DFT results

Within r2SCAN+rVV10, a bilayer of GaSe-type Ga2SeTe (Te-Ga-Ga-Se from the bottom) on SnSe2 midway between AbC AbbA and AbC BccB stacking (sites lettered from the bottom, anions in capitals, strained to a common lattice) (remark: not checked against measurements; rough, as the gap is nearly or fully closed) is found to have an energy relative to AbC AbbA stacking of 18.24 meV per unit cell, a vertical distance between the nearest atomic planes of adjacent layers of 3.472 Å and a ΔV (top vacuum − bottom vacuum) of -121.7 mV.
Within optB86b-vdW, a bilayer of GaSe-type Ga2SSe (S-Ga-Ga-Se from the bottom) on SnS2 in AbC CaaC stacking (sites lettered from the bottom, anions in capitals, strained to a common lattice) (remark: not checked against measurements; sensitive to the choice of valence shells) is found to have an energy relative to AbC AbbA stacking of 77.48 meV per unit cell and a vertical distance between the nearest atomic planes of adjacent layers of 3.706 Å.
a bilayer of GaSe-type GaInS2 (S-In-Ga-S from the bottom) on PtSe2 in AbC BccB stacking (anion positions in capital letters, lowest plane first, strained to remove the lattice mismatch) was studied in rev-vdW-DF2 (remark: not checked against measurements; sensitive to the choice of valence shells), where its energy relative to AbC AbbA stacking equals 6.24 meV per unit cell and its vertical distance between the nearest atomic planes of adjacent layers equals 3.041 Å.
Within optB86b-vdW, a bilayer of GaSe-type GaInS2 (S-In-Ga-S from the bottom) on ZrS2 in AbC CaaC stacking (anion positions in capital letters, lowest plane first, strained to remove the lattice mismatch) (remark: not checked against measurements) is found to have an energy relative to AbC AbbA stacking of 72.98 meV per unit cell, a vertical distance between the nearest atomic planes of adjacent layers of 3.525 Å and a ΔV (top vacuum − bottom vacuum) of 464.5 mV.
a bilayer of GaSe-type Ga2SSe (S-Ga-Ga-Se from the bottom) on PtSe2 in AbC BccB stacking (sites lettered from the bottom, anions in capitals, strained to a common lattice) was studied in rev-vdW-DF2 (remark: not checked against measurements; sensitive to the choice of valence shells), where its energy relative to AbC AbbA stacking equals 9.68 meV per unit cell and its vertical distance between the nearest atomic planes of adjacent layers equals 3.123 Å.
Within HSE06-D3(BJ) on r2SCAN+rVV10 geometries, a bilayer of GaSe-type GaInS2 (S-In-Ga-S from the bottom) on SnS2 in AbC BccB stacking (anion positions in capital letters, lowest plane first, strained to remove the lattice mismatch) (remark: not checked against measurements; sensitive to the layer spacing, which this method didn't relax) is found to have an energy relative to AbC AbbA stacking of 0.24 meV per unit cell.